Formula	Symmetry	Theory	Remark	Excess enthalpy over a mechanical mixture of I4/mmm Ba₅Au₂O₈ and I4/mmm Sr₅Au₂O₈ [meV per atom]
Ba4SrAu2O8	I4/mmm	PBEsol+D3(BJ)	doubtful: it includes the strain energy of another functional's geometry	34.78